DFT results

crystal & symmetry & system & method & result & experiment \\
\hline
ferroelectric lithium tantalate & - & ε_[0001] = +1.5%, uniaxial & PET-OMat-S (machine-learned potential) & lowest optical phonon at the zone centre (negative if imaginary) 137.6 cm⁻¹; mean lattice thermal conductivity at 300 K 5.300 W/(m K); lattice thermal conductivity across the c axis at 300 K 4.784 W/(m K); lattice thermal conductivity along the c axis at 300 K 6.332 W/(m K); mean lattice thermal conductivity at 300 K with a single isotope of each element 5.309 W/(m K) & unstrained LiTaO3 (R3c): thermal conductivity = 4.2 W/(m K) (single crystal); unstrained LiTaO3 (trigonal, R3c): thermal conductivity = 4.4 W/(m K) \\
YZnGa2 & P4/mmm & - & SevenNet-0 (machine-learned potential) & lowest optical phonon at the zone centre (negative if imaginary) 19.75 cm⁻¹ & - \\